Calculated properties

With DFT-r2SCAN, we obtain for orthorhombic Ga₂SiO₅ (Cmcm, #63) a formation energy of -2.3 eV/atom.